Calculated properties

Q: What does r2SCAN meta-GGA give for BaPdSi₃ [I4mm]?
A: The volume is 19.9 A^3/atom.

Task: estimate the DFT-LDA result for WMo3 [Immm].
Answer: average DOS within approximately ±0.2 eV of the Fermi level 0.576 states/eV per atom and average v_F 7.124 10⁵ m/s

Q: What does SevenNet-l3i5 (machine-learned potential) give for NiAu₅ [Cmmm]?
A: The lowest optical phonon frequency at Γ (imaginary shown as negative) is 49.23 cm⁻¹.

Q: What does r2SCAN meta-GGA give for GeSSe [I212121]?
A: The cell parameter a is 5.708 Å, the cell parameter along the b axis is 5.915 Å, the unit cell dimension c is 9.296 Å, the crystal density is 3.887 g/cm³ and the mean nearest-neighbour distance is 2.279 Å.
In experiments on GeSSe (β), the density is 3.6 g/cm³ (phase obtained by shock compression).

Task: estimate the r2SCAN meta-GGA result for Ce₂Ru₂Zn [Immm].
Answer: lowest optical phonon frequency at Γ (imaginary shown as negative) 38.62 cm⁻¹

Q: What does HSE06 hybrid DFT give for TiNiGe [P-62m]?
A: The compression modulus is 174 GPa.

Task: estimate the PET-MAD-S 1.6 (machine-learned potential) result for La₂Rh [R-3m] (-0.8% isotropic strain within the (0001) plane).
Answer: volume 31.2 A^3/atom

Task: estimate the r²SCAN+D3(BJ) result for NaSr₂LaSe₄ [P2/m] (biaxially strained by -1.5% in the (001) plane, cell otherwise fixed).
Answer: one-third of the trace of the high-frequency dielectric tensor 5.179 and long-wavelength refractive index n_∞ averaged over polarisation directions 2.276

Task: estimate the HSE06 hybrid DFT result for Na₂ZnSiS₂Se₂ [Fmm2] (+1.2% isotropic strain within the (010) plane).
Answer: calculated energy band gap 2.12 eV

Task: estimate the r2SCAN meta-GGA result for VW₂ [I4/mmm].
Answer: cell parameter a 3.106 Å, unit cell dimension c 9.286 Å, crystal density 15.52 g/cm³ and mean nearest-neighbour distance 2.676 Å

Q: What does DFT (PBEsol) give for KRb₂Cu₃P₂ [R-3m]?
A: The compression modulus is 27 GPa.

Task: estimate the r2SCAN meta-GGA result for BiAuF₆ [Fm-3m] (remark: doubtful: a missing or small moment may come from starting with too little spin, or none).
Answer: average DOS within approximately ±0.2 eV of the Fermi level 0.449 states/eV per atom

Q: What does r²SCAN+rVV10 give for Ti₂AgH₂ [I4/mmm]?
A: The calculated energy band gap is 0.00 eV.

Q: What does HSE06 hybrid DFT give for ZrTi₂NbGe₂ [P4mm]?
A: The average DOS within approximately ±0.2 eV of the Fermi level is 0.589 states/eV per atom.

Q: What does r2SCAN meta-GGA give for CrGa [P2₁3] (remark: not the ground state; doubtful)?
A: The lowest optical phonon frequency at Γ (imaginary shown as negative) is -46.41 cm⁻¹.

Task: estimate the HSEsol result for CaIr₃B [Pm-3m] (remark: without LO-TO splitting).
Answer: highest optical phonon frequency at Γ 620 cm⁻¹

Task: estimate the r²SCAN+D3(BJ) result for YBiO₂I₂ [P4mm] (+3% isotropic strain within the (001) plane).
Answer: energy relative to the unstrained structure 17.82 meV per atom and average in-plane stress (tensile positive) 3.785 GPa

Q: What does GW (G0W0 from HSE06) give for GaAl₂As₂P [Cm]?
A: The calculated energy band gap is 2.27 eV.

Task: estimate the r2SCAN meta-GGA result for Au₂GeSSe₂ [Cmc2₁].
Answer: crystal density 6.631 g/cm³, mean nearest-neighbour distance 2.348 Å, cell parameter a 13.35 Å, cell parameter along the b axis 8.248 Å, unit cell dimension c 5.972 Å and ⟨d⟩ from the Au site to its 4 NNs 2.718 Å

Q: What does r2SCAN meta-GGA give for Ta₄Pt [I4/m]?
A: The average DOS within approximately ±0.4 eV of the Fermi level is 0.714 states/eV per atom.

Task: estimate the r2SCAN meta-GGA result for CsRb2KS2 [P-4m2] (+1.2% uniaxial strain along [100]).
Answer: energy relative to the unstrained structure 0.296 meV per atom and longitudinal stress in uniaxial tension (+) or compression (−) 0.201 GPa

Q: What does B3PW91 give for Al₃PAsSb [P3m1] (+1.6% isotropic strain within the (11-20) plane)?
A: The calculated energy band gap is 1.49 eV.

Task: estimate the r2SCAN meta-GGA result for InAl4P2Sb3 [R3m].
Answer: formation energy per atom -0.32 eV per atom

Q: What does DFT-LDA give for Ta₃Pd₂Zn [P4mm]?
A: The average DOS within approximately ±0.2 eV of the Fermi level is 0.761 states/eV per atom.